Calculated properties

Task: estimate the r2SCAN+rVV10 result for the 180° wall between polar domains on the (21-30) plane of wurtzite GaN (IDB* wall with one kink per 2.5 unit cells, moving by kink propagation).
Answer: ⟨d(Ga)⟩ in the domain interior 1.944 Å, average length of the bonds formed by Ga at the domain boundary 1.938 Å and ⟨d(Ga)⟩, saddle point of wall motion 1.935 Å